We ran derived from G0W0 from HSE06 on zinc-blende GaSb (F-43m) and found that its widening of HSE06's gap by G0W0 is 0.18 eV.